InGa3Al2N6 [P-4m2]; PET-OMAD-S (machine-learned potential) (remark: without LO-TO splitting); top zone-centre optical mode 756 cm⁻¹
ordered Hg0.2Zn0.8S0.4Te0.6 [R3m]; DFT-PBEsol; V/N 25.5 Å³/atom
Rb2TeO2F4 [I4/m]; CAM-B3LYP; V/N 19.8 Å³/atom
GeIrMn2 [P4/mmm]; r2SCAN+SOC; theoretical band-gap energy 0.00 eV
BaSr2Tl4O9 [R32]; DFT-PBEsol; lowest optical-branch frequency at the BZ center (negative for an imaginary mode) -28.55 cm⁻¹
AgGaTe2 [I-42d], +1.2% shear strain between [100] and [001]; DFT-HSE06; average nearest-neighbor distance ⟨d_NN⟩ 2.680 Å; shortest Ag nearest-neighbour distance 2.798 Å; distance from Ag to its farthest first-shell neighbor 2.801 Å
CsNS3 [R3m], with the lattice vectors of FrNS3; DFT-HSE06; theoretical lowest direct band-gap energy E_dir 0.895 eV
ordered In0.5Al0.25Ga0.25S [C2]; AM05 (remark: doubtful: it relaxed to a cell whose proportions differ from the given one's by over 8%); E_f -0.62 eV atom⁻¹
Ag7Pd [Fm-3m]; PET-OMAD-S (machine-learned potential); bulk modulus 124 GPa
In3N7Sc4 [R-3m]; vdW-DF2; theoretical lowest direct band-gap energy E_dir 1.060 eV
AlAs3B2 [Imm2]; optB88-vdW; theoretical lowest direct band-gap energy E_dir 1.099 eV
Mo2W [P4/nmm], with the lattice vectors of TaMo2; DFT-r2SCAN; ab-plane electron-phonon resistivity at 300 K 7.140 uOhm cm; ρ_ph(300 K) along c 7.619 uOhm cm; EPC constant λ 0.389; electron mean free path at 300 K 11.95 nm